Calculated properties

HSE predicts that monoclinic CsRbAg6Se4 (Cm) has an energy of mixing from CsAg3Se2 and RbAg3Se2 in the C2/m structure of 1.647 meV/atom.